{"formula": "(101)-oriented alpha-cristobalite SiO2 with 4.9 Q3 Si-OH surface sites per nm²", "case": "band of the Ru-C stretch of CH bonded to two C and Ru (one mode per cell) at the reacting site after the step O-H* + RuCp2 → O-Ru(C5H5)* + CpH, cell area 1.6 nm²", "xc": "r2SCAN+rVV10", "remark": "such values missed their lab check in r2SCAN+rVV10; the product may have lower forms; less sure, as it couples to atoms that were held", "harmonic wavenumber [cm-1]": 457, "harmonic wavenumber with D in place of H [cm-1]": 431}